Calculated properties

DFT-LDA predicts that Pb7SSe5Te (R3m) (-1.5% uniaxial strain along [0001]) has a calculated smallest valence-to-conduction band gap at the same k-point of 0.317 eV.